Computed values

Crystal & System & Method & Remark & Result \\
\hline
free-standing HfO$_2$ slab (parent phase: tetragonal P42/nmc, orientation: (001), cation layers: 6) & indexed using lattice constants 3.6 × 3.6 × 5.2 Å, O-to-N exchange, 1 × (3 O out, 2 N in) per face per lateral cell of 25 Å² & HSE06 on r2SCAN+rVV10 geometries & not checked against measurements; the film left that phase as it relaxed, and what it became depends on the search & slab excess energy over the bulk crystal and isolated NH$_3$ and H$_2$O at 0 K, divided by the combined area of both faces 4.269 J m-2; E$_{rel}$ w.r.t. bulk monoclinic P21/c, NH$_3$(g) and H$_2$O(g) at 0 K 1283.7 meV per cation; energy of the substituted film plus released H$_2$O minus that of the bare film plus consumed NH$_3$, per 3 O replaced by 2 N 4.665 eV; magnitude of the vacuum-level step across the film 0.00 eV \\
polar o-phase (Pca21) ZrO$_2$ (101) film with 8 layers of metal ions and vacuum on both sides & P ∥ c, 2 × (O → 2 F) per face, 37 Å² cell & LDA on r2SCAN+rVV10 geometries & not checked against measurements; includes the effect of the field from its faces' net charge; it may have no barrier to the lower form; only metastable & slab excess energy over the bulk crystal and isolated HF and H$_2$O at 0 K, divided by the combined area of both faces -0.207 J m-2; E$_{rel}$ w.r.t. bulk monoclinic P21/c, HF(g) and H$_2$O(g) at 0 K -19.7 meV per cation; substitution energy per O replaced with 2 F, relative to the clean slab, with HF as reactant and H$_2$O as by-product (negative if exothermic) -2.580 eV \\
polar o-phase (Pca21) Hf$_{0.5}$Zr$_{0.5}$O$_2$ (010) film with 2 layers of metal ions and vacuum on both sides & polar axis c, Hf and Zr in alternate planes, in-plane lattice relaxed, with areas as cut, bare & HSE06 on r2SCAN+rVV10 geometries & not checked against measurements; the film left that phase as it relaxed, and what it became depends on the search & slab energy in excess of the bulk crystal divided by the total area of both surfaces 1.542 J m-2; ΔE vs. bulk monoclinic (P21/c) 1344.7 meV per cation; magnitude of the vacuum-level step across the film 0.00 eV \\
6-cation-layer free-standing (0001) slab of hexagonal wurtzite AlN (P63mc) & 2×2 surface unit cell, area 33 Å², 2 Cl⁻ added to the positively charged face and an equal number of H⁺ to the negatively charged face & HSE06 on r2SCAN+rVV10 geometries & not checked against measurements; includes the effect of the field from its faces' net charge & surface excess energy per unit area relative to the parent crystal and gaseous HCl at 0 K, averaged over both sides 0.893 J m-2; E$_{rel}$ (refs. bulk P63mc WZ and free HCl, 0 K) 154.7 meV per cation \\
2-cation-layer free-standing (10$\bar{1}$0) slab of hexagonal wurtzite GaN (P63mc) & uncovered surfaces & one-shot HSE06 on r2SCAN+rVV10 orbitals and geometries & not checked against measurements; the film left that phase as it relaxed, and what it became depends on the search & slab energy in excess of the bulk crystal divided by the total area of both surfaces 1.525 J m-2; energy referenced to the bulk hexagonal wurtzite (P63mc) crystal 786.2 meV per cation \\